First-principles data

We ran r2SCAN meta-GGA on HfNb2Al (P42/mmc) and found that its enthalpy of formation is -0.18 eV/atom.